Compound  Symmetry  Case  Theory  Remark  Result
the aqueous cleavage of the Si-Ge bond of Si(GeH3)(OH)2-GeH3 (a cluster model of SiGe) by F⁻  -  3 further explicit waters, etchant at 1 mol/L, associative path  DLPNO-CCSD(T)/CBS//B3LYP-D4 plus ωB97M-V/SMD solvation  this method missed its lab check; ωB97M-V's barriers for Ge and SiGe are far above those from measured etch rates  Gibbs energy barrier at 25 °C (largest rise from the reactants or any minimum reached first) 49.8 kJ/mol; log10 of the Eyring rate per bond in s⁻¹ (25 °C, 1 mol/L of etchant) 4.1
gaseous IrOBr2⁺  -  singlet, cation of: dibromooxoiridium  ωB97X-D3(BJ)  -  harmonic wavenumber (mode 1 of 6 in ascending order) 94 cm-1; harmonic wavenumber (mode 2 of 6 in ascending order) 149 cm-1; harmonic wavenumber (mode 3 of 6 in ascending order) 170 cm-1; harmonic wavenumber (mode 4 of 6 in ascending order) 321 cm-1; harmonic wavenumber (mode 5 of 6 in ascending order) 326 cm-1; harmonic wavenumber (mode 6 of 6 in ascending order) 1151 cm-1
CaAl2Ge2  P-3m1  after r2SCAN structural relaxation  DFT-r2SCAN  its Fermi surface is small, so slight doping could change this greatly  ballistic conductance per area (across the (0001) plane) 0.0212 ×10¹⁵ S/m²; ballistic conductance per area (across the (10-10) plane) 0.0386 ×10¹⁵ S/m²; ballistic conductance per area (across the (11-20) plane) 0.0391 ×10¹⁵ S/m²; ballistic conductance per area (across the (10-11) plane) 0.0362 ×10¹⁵ S/m²
the gas-phase dissociative ionization e⁻ + MoCpCl(CO)2 → MoCpCl(CO) + CO⁺ + 2 e⁻  -  -  PBE0-D3(BJ)//ωB97X-D3(BJ)  not checked against measurements; a ground state's spin is unsure  thermochemical threshold energy at 0 K 15.60 eV
gaseous OsI3⁻  -  anion of: osmium triiodide  ωB97M-V//ωB97X-D3(BJ)  -  ground-state spin multiplicity 5
the gas-phase dissociative electron attachment e⁻ + Si2Br6 → SiBr3SiBr2 + Br⁻  -  parent molecule: hexabromodisilane  r²SCAN-D4//ωB97X-D3(BJ)  not checked against measurements  thermochemical threshold energy at 0 K 0.36 eV
amorphous HfO2 with 6.7×10¹⁴ OH/cm²  -  reaction Hf(NMe2)4 → HfC8H24N4(H)* (in which the surface's O-H bond parts, with what it took from the surface in brackets; Hf(NMe2)4 = tetrakis(dimethylamido)hafnium) at a full inhibitor layer of methoxytrimethylsilane (bound by SiMe3(OMe) + H* → SiC3H9* + CH4O; 2.5 per nm²), less one molecule per cell,, A = 1.19 nm², P = 10 Pa  transition-state theory on HSE06-D3(BJ)//r²SCAN+rVV10  not checked against measurements; from a constrained structure, not a true saddle; one patch of a glass that a learned potential made; with estimated vibrations  log10 of the rate constant of the reaction from the adsorbed state in s⁻¹ (250 °C) 6.0
diamond cubic silicon  Fd-3m  C–Cr defect pair (C_Si–Cr_i), charge 0, spin 2, about Cs symmetry, nucleus: Si with 3 Si at 2.31 to 2.36 Å and 1 Cr at 2.39 Å, 2.39 Å from the atom with the most spin  DFT-HSE06  the isotropic part lacks core polarization  principal ²⁹Si hyperfine value (smallest in size) 37.3 MHz; principal ²⁹Si hyperfine value (middle in size) 39.8 MHz; principal ²⁹Si hyperfine value (largest in size) 51.4 MHz
[MoOCl2(H2O)3] in water  -  distorted octahedron, spin multiplicity 1  ωB97M-V/SMD//B3LYP-D4 with no outer waters  -  Wiberg bond order from Mo to Cl 0.50; Wiberg bond order from Mo to oxo 2.01; lowest Wiberg bond order from Mo to water 0.17; highest Wiberg bond order from Mo to water 0.36
ligand redistribution AlCl3(g) + SiH2I2(g) → AlCl2I(g) + SiH2ClI(g)  -  -  transition-state theory with Eckart tunneling on ωB97M-V//ωB97X-D3(BJ)  not checked against measurements  log10 of the reaction probability per collision (100 °C, high-pressure limit) -10.8; log10 of the reaction probability per collision (200 °C, high-pressure limit) -9.7; log10 of the reaction probability per collision (300 °C, high-pressure limit) -9.0; log10 of the reaction probability per collision (400 °C, high-pressure limit) -8.4
reaction CuI* + Al* → AlI* + Cu* on Cu(111)  -  -  non-spin-polarized r²SCAN+rVV10//rev-vdW-DF2 in VASP  the same calculation in rev-vdW-DF2 missed its lab check; these minima needn't be the lowest  forward barrier from the local minimum just before the transition state 0.434 eV; reverse barrier from the local minimum just after the transition state 0.043 eV
surface decomposition of SiCl3I* to SiCl2I* + Cl* on the Si termination of TaSi2(10-12)  -  -  harmonic transition-state theory on optB88-vdW//rev-vdW-DF2  the same calculation in rev-vdW-DF2 missed its lab check on barriers  log10 of the forward rate constant in s⁻¹ (200 °C) 7.6; log10 of the forward rate constant in s⁻¹ (300 °C) 8.4; log10 of the forward rate constant in s⁻¹ (400 °C) 9.0; log10 of the backward rate constant in s⁻¹ (300 °C, per site at unit coverages) -2.1; log10 of the reaction probability per collision from the gas (300 °C) -3.4
wurtzite AlN with Y on 16.7% of the cation sites  -  stress-free, one quasi-random Al40Y8N48 cell, single domain  r²SCAN+rVV10  not checked against measurements  elastic constant C11 317 GPa; elastic constant C12 140 GPa; elastic constant C13 119 GPa; elastic constant C33 291 GPa; elastic constant C44 96 GPa
aq. HO2⁻ oxidation of SiH2(OH)-GeH3 (Si-Ge bond, cluster model for SiGe)  -  explicit solvation by 3 extra waters, 1 molar etchant, oxidation in more than one elementary step  r²SCAN-D4/SMD//B3LYP-D4  this method missed its lab check  Gibbs energy of the reactant complex relative to the separated reactants (25 °C) -18.1 kJ/mol; Gibbs energy of the first transition state relative to the separated reactants (Si-O forms, 25 °C) 19.3 kJ/mol; Gibbs energy of the intermediate relative to the separated reactants (adduct, 25 °C) -4.4 kJ/mol; Gibbs energy of the second transition state relative to the separated reactants (Ge-O forms, Si-Ge breaks, O-O breaks and H transfer, 25 °C) -18.8 kJ/mol; Gibbs energy of the product complex relative to the separated reactants (25 °C) -452.4 kJ/mol
amorphous indium-gallium oxide (1:2 In:Ga)  -  Ga atom (bonded to 4 O at 1.84 to 1.88 Å), quenched sample no. 1, free of defects  r²SCAN with semicore states  such values missed their lab check; a learned potential made the glass  quadrupole coupling C_Q of ⁷¹Ga -18.0 MHz
β-Si3N4(0001) with 6.0 NH2 and 6.0 NH per nm²  -  band of the twist of CH2 bonded to two C (one mode per cell) at the reacting site after the step N-H* + Si(nPr)Cl3 → N-Si(nPr)Cl2* + HCl, 1.5 nm² cell  r²SCAN+rVV10  not checked against measurements; the product may have lower forms  infrared intensity (per cell, field normal to the surface) 1.3 km/mol
single interstitial Al atom in a-Al2SiO5  -  charge: +3, configurational average over supercells  DD-PBE0 on r²SCAN geometries  not checked against measurements; a learned potential made the glass; a lower path may be missing  barrier to migrate 10 Å from its lowest site 3.32 eV
H2/Rh(111)  -  -  detailed balance with unit sticking on rev-vdW-DF2  this method missed its lab check on binding energies  log10 of the desorption rate constant in s⁻¹ (200 °C) 9.4; log10 of the desorption rate constant in s⁻¹ (300 °C) 10.2; log10 of the desorption rate constant in s⁻¹ (400 °C) 10.7
V_O near the a-Al2O3/a-In3GaZn2O8 interface  -  0.4 angstroms inside the Al2O3 (amorphous) from interface 2  DFT-HSE06  one site in one model; a metastable level; includes a wider rearrangement of the stack; this method missed its lab check  transition level above valence band of amorphous In3GaZn2O8 (+1/0) 2.00 eV
perovskite BaTiO3:Zr (1 Zr_Ti per 8 f.u.)  -  R3m, stress-free, axes apc ≤ bpc ≤ cpc  DFT (LDA)  the same calculation in PBEsol on the r2SCAN+rVV10 structure missed its lab check  optical permittivity along a 5.93; optical permittivity along b 5.93; optical permittivity along c 5.93
the aqueous cleavage of the Nb-O bond of NbO(OH)2-ONbO(OH)2 (a cluster model of Nb2O5) by HF  -  3 further explicit waters, etchant at 1 mol/L, an alternative to the lowest path found, a path on which the metal first binds the new group  ωB97M-V/C-PCM//B3LYP-D4  this method missed its lab check; rough, as a constrained structure stands in for a saddle; the metal has fewer neighbors than in many solids, so may react far more easily than its film; the metal may hold too few waters; ωB97M-V's barriers on metals are below measured ones; forms with a further bridge, which can be much lower, were left out  Gibbs energy barrier at 25 °C (largest rise from the reactants or any minimum reached first) 93.6 kJ/mol
W monomer on a monolayer of Al strained pseudomorphically to Ru(0001)  -  -  RPBE  not checked against measurements; functionals disagree on its spin; the added element's arrangement is assumed  hopping diffusion barrier in the easiest direction 0.262 eV
initial complex formed between RhF6 and N2H4 in the gas phase before protolytic cleavage to Rh(NH2NH)F5 and HF  -  quartet PES  r²SCAN-D4//ωB97X-D3(BJ)  not checked against measurements  enthalpy at 298 K relative to the separated reactants -256.0 kJ/mol
gas-phase reaction Si(allyl)(OMe)3 → Si(OMe)3 + allyl  -  -  r²SCAN-D4//PBE0-D3(BJ)  not checked against measurements  bond dissociation enthalpy at 298 K 297.3 kJ/mol